{"compound": "monoclinic hafnium(IV) oxide", "space_group": "P2_1/c, No. 14", "system": "C dopant on an O site, O site with Hf coordination number 3 and average bond distance 2.08 Å, supercell moment 0 μB for charge +2, 1 μB for charge +1, metastable atomic arrangement for charge +2", "method": "DD-r2SCAN", "remark": "one charge is never the lowest (negative U); the spin is unsure; a lower electronic state was found; such values missed their lab check", "spectral width of the emission at T = 0 K (e⁻ capture, initial q = +2) [eV]": 0.56}
{"compound": "β-trisilicon tetranitride", "system": "As dopant on a Si site, net spin moment: 1 μB for charge 0, 0 μB for charge -1, metastable defect configuration for charge 0", "method": "DFT-r2SCAN", "remark": "it has rearranged away from the named sites; one charge is never the lowest (negative U); such values missed their lab check", "spectral width of the emission at T = 0 K (e⁻ capture, initial q = 0) [eV]": 0.66}
{"compound": "4H-SiC", "space_group": "P63mc", "system": "vacancy of C next to a vacancy of Si, on the hexagonal site of Si and the quasi-cubic site of C, net spin 1 μB at charge +1 and 2 μB at charge 0", "method": "DD-r2SCAN", "remark": "the spin is unsure; may be a broken-symmetry spin state; such values missed their lab check", "spectral width of the emission at T = 0 K (e⁻ capture, initial q = +1) [eV]": 0.34, "PL FWHM (0 K, hole capture, initial charge 0) [eV]": 0.34}
{"compound": "monoclinic zirconium(IV) oxide", "space_group": "P2_1/c, No. 14", "system": "Rh dopant on a Zr site, net spin moment: 1 μB for charge -4, 0 μB for charge -5, metastable defect configuration for charge -4", "method": "DFT-HSE06", "remark": "one charge is never the lowest (negative U); it has rearranged away from the named sites; one vibration describes it poorly; the host also self-traps holes; such values missed their lab check", "PL FWHM (0 K, hole capture, initial charge -5) [eV]": 0.39}